Calculated properties

At the r²SCAN level, GaCuAu4(010) surface (Cmmm, orthorhombic) (21.7 Å thick) shows a work function of 4.83 eV.